Computed values

the dissociation of gaseous WCl<sub>3</sub>(NH<sub>2</sub>)⁺ into WCl<sub>2</sub>(NH<sub>2</sub>) and Cl⁺ was studied in ωB97M-V//ωB97X-D3(BJ) (remark: not checked against measurements), where its dissociation energy (T = 0 K) equals 9.28 eV.
Within HSE06 ΔSCF on r2SCAN geometries, substitutional sulfur neighboring substitutional carbon in Si (charge 0, atom: S with 3 Si at 2.30 to 2.31 Å, part of the defect) (remark: such values missed their lab check, which had only other elements; one k-point can split like atoms by about 0.3 eV; less sure, as charge may have moved towards the hole) is found to have a S 2p core-level binding energy shift relative to substitutional S on the Si site in charge state 0 of 0.19 eV.
fcc Rh Σ7 (321)[-111] symmetrical tilt boundary containing Mo (substitutional at a Rh site 2.4 Å from the GB plane, one solute per 0.81 nm²) was studied in r2SCAN (remark: this method missed its lab check), where its energy change on moving the solute from a substitutional site in bulk Rh to the segregation site equals 0.20 eV.
Within HSE06 on r2SCAN geometries, an O atom (bonded to 2 Ga and 1 Zn; 2.83 Å from the defect) at interstitial H (charge -1; as H on metal; nearest metals Ga at 1.6 Å, Zn at 1.7 Å, Ga at 2.5 Å, Ga at 3.0 Å and In at 3.0 Å) in amorphous In-Ga-Zn oxide (In:Ga:Zn = 2:3:1) (remark: such values missed their lab check; a learned potential made the glass; usually not the lowest form at this charge; includes a lasting rearrangement of the glass) is found to have a ¹⁷O NMR quadrupolar coupling parameter C_Q of 6.41 MHz.
Within LAK on r2SCAN geometries, an O atom (bonded to 2 In and 2 Zn at 1.95 to 2.24 Å) in amorphous InGaZnO<sub>4</sub> generated with a cooling rate of 270 K/ps (defect-free quenched configuration #5) (remark: such values missed their lab check; a learned potential made the glass) is found to have a ¹⁷O NMR quadrupolar coupling parameter C_Q of -2.58 MHz.
2H Cu<sub>3</sub>Al martensite (r2SCAN-relaxed structure, a < c < b) was studied in PBEsol + Boltzmann transport with a constant mean free path (remark: the same calculation in r2SCAN missed its lab check), where its Hall carrier concentration n<sub>H</sub> at 295 K (from the magnitude of the mean R<sub>H</sub>) equals 13.0 ×10²² cm⁻³ and its ratio of Hall mobility to mean free path (in nm) at 295 K equals 0.634 cm² V⁻¹ s⁻¹.
Within a collision-limit estimate on ωB97M-V//PBE0-D3(BJ), the gas-phase reaction [Hf(OEt)4]2 → 2 Hf(OEt)4 (remark: not checked against measurements) is found to have a log10 of an upper bound on the high-pressure rate constant in s⁻¹ at 200 °C of 5.5, a log10 of an upper bound on the high-pressure rate constant in s⁻¹ at 300 °C of 8.7 and a log10 of an upper bound on the high-pressure rate constant in s⁻¹ at 400 °C of 10.9.
Within r2SCAN+rVV10, the reaction [C2H3O2]* + Mo(cht)(CO)3 → [C2H3O2]Mo(cht)(CO)2* + CO (Mo(cht)(CO)3 = tricarbonyl(cycloheptatriene)molybdenum) at a full inhibitor layer of acetic acid (bound by AcOH + OH* → C2H3O2* + H2O; 3.4 per nm²), less one molecule per cell, on amorphous SiO<sub>2</sub> with 4.1 OH/nm² (slab cell with a surface area of 1.45 nm²) (remark: not checked against measurements; an unconfirmed saddle; one patch of a glass that a learned potential made; the slab has a lower form) is found to have an E<sub>TS</sub> relative to the separated reactants of 0.86 eV and a surface reaction barrier starting from the adsorbed state of 1.64 eV.
substitutional Al_N in the a-HfO<sub>2</sub>-based stack between TiN(111) electrodes, O excess 5.2 nm⁻² (electrode termination layer at interface 1, number of Ti neighbours = 6, sheet density 8.6×10¹³/cm²) was studied in HSE06 (remark: one site in one model; the defect moves or rebonds away from this site; includes a wider rearrangement of the stack; run without spin; only its sign was checked against measurements), where its Δφ<sub>bn</sub> (positive if EWF rises) equals 0.43 eV.
the gas-phase dissociation In(C5Me5) → In + C5Me5 was studied in r2SCAN-D4//ωB97X-D3(BJ) (remark: not checked against measurements), where its BDE(0 K) equals 2.73 eV.
Within HSE06 on r2SCAN geometries, InP (F-43m) at 6.25% Si occupancy of the In site (1.2×10²¹ Si atoms per cm³) (periodically repeated neutral impurity, at the pure host's r2SCAN+rVV10 lattice constants, SOC not included) (remark: this method missed its lab check) is found to have a calculated change in E<sub>g</sub> with doping (host-like valence edge to host-like conduction edge) of -0.121 eV.
A zinc dopant on a germanium site in rutile GeO<sub>2</sub> (P4<sub>2</sub>/mnm) was studied in HSE06, where its 300 K emission peak width (FWHM) for capture of a CBM electron by the -1 charge state equals 0.58 eV.
interstitial O in amorphous In-Ga-Zn oxide (In:Ga:Zn = 1:3:6) (at a site where it rests at charge 0 as a peroxide ion, with O bonded to Zn at 2.04 Å, In at 2.27 Å, Zn at 2.34 Å, and O bonded to Zn at 1.99 Å, Zn at 2.12 Å) was studied in r2SCAN (remark: a learned potential made the glass; not checked against measurements, and a related check on crystals missed; one site in one model), where its ε(0/2-) − E<sub>v</sub> equals 0.49 eV.
An O atom (bonded to 1 In and 3 Zn; 3.44 Å from the defect) at an O vacancy (charge 0; the missing O was bonded to 1 In and 4 Zn; nearest metals Zn at 1.7 Å, Zn at 1.7 Å, In at 2.3 Å, Zn at 2.3 Å and Zn at 2.4 Å) in amorphous indium zinc oxide with an atomic In:Zn ratio of 1:5 was studied in LAK on r2SCAN geometries (remark: such values missed their lab check; a learned potential made the glass; it may ionize in a larger cell), where its ¹⁷O NMR quadrupolar coupling parameter C_Q equals 1.38 MHz.
The reaction Si-N + H2O → Si-OH + H-N of one molecule with one Si-N bond in amorphous hydrogenated silicon carbonitride (a-SiCN:H) containing 21 at.% hydrogen (Si<sub>46</sub>N<sub>32</sub>C<sub>26</sub>H<sub>28</sub> model) (for a single 1.84 Å bond selected for its low transition-state energy, attacked Si coordinated by 1 N and 3 C, leaving N by 3 Si at 84° and 132° to that bond) was studied in PBE0-D3(BJ) on r2SCAN+rVV10 geometries (remark: barely checked against measurements; the glass is a bond-switching model; this glass's gap and easiest reactions may be those of defects; probably about 0.2 eV too low, to judge by coupled cluster on molecules), where its energy of the transition state with respect to the separated reactants (free molecule and glass) equals 0.00 eV and its activation energy E<sub>a</sub> from the lowest-energy pre-reaction state at the bond equals 0.44 eV.
Within LAK on r2SCAN geometries, a Zn atom (neighbours O at 1.96, 2.03 and 2.06 Å; nearest metal Zn at 2.55 Å; 4.14 Å from the defect) at an O vacancy holding one H (charge 0; as H on metal; the missing O was bonded to 1 Ga and 2 Zn; nearest metals Ga at 1.6 Å, Zn at 2.1 Å, Zn at 2.9 Å, Zn at 3.1 Å and Zn at 3.5 Å) in amorphous gallium zinc oxide with an atomic Ga:Zn ratio of 1:5 (remark: a learned potential made the glass; this form is never the stable one in HSE06) is found to have a local s spin magnetization inside the PAW sphere of 0.058 electrons, a p-orbital spin population in the atom's PAW sphere of 0.055 electrons and a d-orbital spin population in the atom's PAW sphere of 0.011 electrons.